formula; symmetry; method; result
In1 Mg2 Na1 S1 Se3; Cm; GGA-PBEsol; mean atomic volume 27 Å³/atom
Cl3 Cs2 I1 Mg1; Immm; GGA-PBEsol; mean atomic volume 35 Å³/atom
CdZn2Se2Te; P3m1; r²SCAN; hole effective mass (harmonic mean over directions) 0.223 m₀
Sn2Ge5C; Cmm2; SOGGA; calculated electronic band gap 0.0 eV